Calculated properties

We ran HSE06+D3 on a 2D slab of ScOCl (scandium oxychloride) [Pmmn] (2-layer-thick film) and found that its calculated bandgap is 6.05 eV.